Simulation summary

According to r2SCAN+rVV10, Pb5Bi2O4F8 (space group Imm2) has a net spin moment of 0.00 Bohr magnetons per atom.
At the r²SCAN level, ordered Na₀.₅Li₂.₅Sn (space group I4₁/amd, no. 141) shows a net spin moment of 0.00 Bohr magnetons per atom.